DFT results

Calculations on the CH3C(O)OOH + GeH2(OH)(SiH3) reaction yielding CH3COOH + GeH(OH)2(SiH3) in water (1 M in pure H2O, no dissociation, no explicit solvent waters) with ωB97M-V/SMD//B3LYP-D4 (remark: checked against only a few measurements) yield a Gibbs energy of reaction at 25 °C of -378.6 kJ/mol and an electronic energy of reaction of -387.2 kJ/mol.
Calculations on the aqueous reaction HF + [Si(OH)(BH3)(SiH3)2]⁻ → [SiF(OH)(BH3)(SiH3)]⁻ + SiH4 (1 M in pure H2O, no dissociation, no explicit solvent waters) with LC-ωPBE-D3(BJ)/SMD//B3LYP-D4 (remark: ωB97M-V favors borates' fluorination far too much, to judge by measurements; the continuum hydrates HF too weakly; continuum solvation is poor at so high a charge) yield a Gibbs energy of reaction at 25 °C of -133.9 kJ/mol.